Calculations on Pt_Zn in Ga1 In1 O4 Zn1 [#160] (ordered model, charge +2, 2 unpaired electrons) with PBEsol (remark: its small supercell probably lowers the symmetry) yield a Pt–O distance (5th nearest O atom) of 2.04 Å and a Pt–O stretching force constant for the 5th nearest O atom of 9.8 eV/Å². With transition-state theory on r2SCAN+rVV10, we obtain for the reaction [C5H8N]* + Ru(EtCp)2 → EtCp* + [C5H8N]Ru(EtCp)* (Ru(EtCp)2 = bis(ethylcyclopentadienyl)ruthenium) at a full inhibitor layer of pentanenitrile (bound by BuCN → C5H8N* + ½ H2; 2.5 per nm²) on Ru(0001) (clean surface) (1.57 nm² cell, gas at 10 Pa) (remark: not checked against measurements; from a constrained structure, not a true saddle; the final products' energy is unknown; with estimated vibrations) a log10 of the net turnover frequency in s⁻¹ at 150 °C, neglecting competing reactions of -40.4, a log10 of the net turnover frequency in s⁻¹ at 250 °C, neglecting competing reactions of -33.0 and a log10 of the net turnover frequency in s⁻¹ at 350 °C, neglecting competing reactions of -27.9.